DFT results

crystal	symmetry	case	measured	functional	remark	result
rhombohedral ZnNiAgSr	R3m	-	-	GGA-PBEsol	doubtful	e-ph resistivity at room temperature (I ∥ ab) 14.96 micro-ohm cm; c-axis resistivity due to electron-phonon scattering at room temperature 64.21 micro-ohm cm; EPC constant λ 0.376; electronic mean free path ℓ at room temperature 7.640 nm
monoclinic MoCr2Li3O6	C2/m	-	-	RPA@r²SCAN	-	ΔE_f -2.17 eV atom⁻¹
orthorhombic Ga2InP2Sb	Imm2	[010] axis strained uniaxially by -1.5%	-	HSE	-	computed bandgap 0.88 eV
hexagonal MoYB4	P6/mmm	-	-	r²SCAN	-	ΔE_f -0.55 eV atom⁻¹
InAl4Sb5	Imm2	-	-	GGA-PBEsol	-	hole conductivity effective mass (directional harmonic mean) 0.162 m_e; shear modulus (VRH average) 27.20 GPa; polycrystalline Young's modulus (Hill) 69.36 GPa; Poisson's ratio (Hill) 0.275; H_V (empirical estimate) 4.107 GPa
tetragonal ZnBa4	I4/mmm	-	-	PET-OMAD-S (machine-learned potential)	without LO-TO splitting	highest phonon wavenumber at q = 0 (without LO–TO splitting) 98 cm⁻¹
orthorhombic W2MoN6	C222	at a pressure of 0.5 GPa	-	r²SCAN+D3(BJ)	doubtful	average electronic part of the relative permittivity 10.10; zero-frequency electronic refractive index (directional average) 3.178
cubic Al3Co4Si	Im-3m	-	-	PET-OMat-S (machine-learned potential)	-	ΔE_f -0.59 eV atom⁻¹
β1-Ni3Si	-	[110] axis strained uniaxially by +2%	-	GFN1-xTB (tight binding)	-	E(ε) − E(0) 0.979 meV atom⁻¹; applied uniaxial stress (σ > 0 for tension) 0.744 GPa
monoclinic Sb2Se5	C2/c	-	-	r²SCAN	-	mean distance between the Se site and its first-shell neighbors 2.720 Å
hexagonal WCoN2	P6_3mc	-	-	GGA-PBEsol	not the ground state	magnetization M 0.57 μB/atom
hexagonal BaKSb	P6_3/mmc	-	-	PBE0-1/3	-	computed bandgap 1.80 eV
CsBeSb	P-6m2	-	-	LDA (VWN)	-	electron effective mass 0.26 m_e
chalcopyrite CdGeP2	I-42d	+0.5% biaxial strain in the (001) plane	CdGeP2 (chalcopyrite, I-42d): band gap 1.72 eV (300 K, direct, undoped)	HSE	-	computed bandgap 1.63 eV
rhombohedral Pb7Si	R3m	-	-	HSE	-	density of states N(E) averaged over approximately E_F ± 0.2 eV 0.225 states/eV per atom
rhombohedral Al2NbC2	R-3m	-	-	HSE	without LO-TO splitting	highest phonon wavenumber at q = 0 (without LO–TO splitting) 637 cm⁻¹
tetragonal ordered TiIn0.2Al0.8	P4/mmm	-	-	GGA-PBEsol	-	ΔE_f -0.37 eV atom⁻¹
monoclinic InSb3Se3Te3	Pm	-	-	r²SCAN+rVV10	-	lowest optical phonon frequency at Γ (imaginary shown as negative) 40.32 cm⁻¹
triclinic Bi6Sn4AuAg	P1	-	-	HSE	-	density of states N(E) averaged over approximately E_F ± 0.4 eV 0.151 states/eV per atom; formation energy referenced to the Cc phases of AgSn2Bi3 and AuSn2Bi3 0.279 meV atom⁻¹
PbZnSe2	Pmn21	-	-	r²SCAN	-	volume per atom 28.5 Å^3/atom
Nb4TaC2N3	P-6m2	-	-	MACE-MPA-0 (machine-learned potential)	-	ΔE_f -0.69 eV atom⁻¹
orthorhombic Cd3SSe2	Imm2	-	-	r²SCANh	-	computed bandgap 1.69 eV
trigonal Hg4CdMgTe6	P3m1	under biaxial strain of +1% in the (0001) plane	-	PET-OMat-S (machine-learned potential)	-	volume per atom 37.0 Å^3/atom
Pd3Se2	R32	-	-	MACE-MPA-0 (machine-learned potential)	-	lowest optical phonon frequency at Γ (imaginary shown as negative) 83.61 cm⁻¹
tetragonal Rb2TeBr4I2	I4/m	-	-	SOGGA11	-	average electronic part of the relative permittivity 2.790; zero-frequency electronic refractive index (directional average) 1.670; double refraction (n_e − n_o) 0.113
orthorhombic KTe	Pbam	-	-	GGA-PBEsol	-	shear modulus (VRH average) 10.48 GPa; polycrystalline Young's modulus (Hill) 26.25 GPa; Poisson's ratio (Hill) 0.253; polycrystalline longitudinal sound velocity 2.795 km/s; isotropic aggregate V_S 1.608 km/s
tetragonal InRu2Y3	P4/mmm	under biaxial strain of +2% in the (110) plane	-	SevenNet-l3i5 (machine-learned potential)	-	E(ε) − E(0) 3.690 meV atom⁻¹; mean in-plane stress σ_∥ (positive = tensile) 1.303 GPa
hexagonal CdRbCl3	P6_3/mmc	(10-10) in-plane biaxial strain of +1.5%, no out-of-plane cell relaxation	-	HSE	without LO-TO splitting	highest phonon wavenumber at q = 0 (without LO–TO splitting) 247 cm⁻¹
tetragonal ordered Ge0.25Si0.75	P-4m2	[100] axis strained uniaxially by +0.8%	-	LDA	-	E(ε) − E(0) 0.604 meV atom⁻¹; applied uniaxial stress (σ > 0 for tension) 1.219 GPa
tetragonal Sn3RhLa	I4mm	-	-	LDA	doubtful: it includes the strain energy of another functional's geometry	ΔE_f -0.68 eV atom⁻¹
monoclinic ZrSrP2O8	C2/m	-	-	r²SCAN	without LO-TO splitting	highest phonon wavenumber at q = 0 (without LO–TO splitting) 1205 cm⁻¹
cubic CoCa4	Pm-3m	-	-	PET-OMat-S (machine-learned potential)	-	bulk modulus B 25 GPa